Calculated properties

## Nb2O3F3 [Cm, No. 8]
r²SCAN+rVV10 results
average volume per atom: 16 Å³ per atom